| Formula | Functional | Remark | Formation energy relative to CH4(g) and H2(g) [eV] |
|---|---|---|---|
| cyclo[CH2CH2CH2CHCH2CH2CHCH] adsorbed on Ir(111) | rev-vdW-DF2 | this method missed its lab check | 5.66 |